| crystal | symmetry | system | method | ρ(300 K) [μΩ·cm] |
|---|---|---|---|---|
| ZnIr2La2 | Immm | - | PBEsol | 48.6 |
| LaSr | P4/nmm | - | PBEsol | 86.7 |
| Zn5Cu3 | Cmmm | - | r2SCAN | 3.7 |
| Sn2Ru2LaY | P4mm | - | r2SCAN | 60.0 |
| ZrHf3CN2 | I4mm | - | r2SCAN | 39.2 |
| Sc2SbTe | R-3m | lattice parameters set to Sc2SbSe values | r2SCAN | 17.7 |
| GaPd2Pt | Fmmm | - | r2SCAN | 23.6 |
| Ir3Au | Cmmm | - | r2SCAN | 18.1 |
| PdHfGe | P-6m2 | - | r2SCAN | 25.5 |
| MoAs | P-6m2 | -2% uniaxial strain along [0001] | PBEsol | 13.0 |
| Zr2CuP | Amm2 | - | r2SCAN | 28.2 |
| BaCa | P4/mmm | - | r2SCAN | 94.8 |